Calculated properties

interstitial O near the orthorhombic Hf0.5Zr0.5O2(100)/amorphous SiO2 interface, 0.5 Å into amorphous SiO2 from interface 2, bonded to 1 O + 1 Zr at charge 0 and to 1 Hf + 1 Si + 1 Zr at charge -2 by HISS (remark: one site in one model; shallow levels aren't counted; the defect moves or rebonds away from this site) → favored charge state at EF = EV of orthorhombic Hf0.5Zr0.5O2 0.00 e, favored charge state at EF = EC of orthorhombic Hf0.5Zr0.5O2 -2 e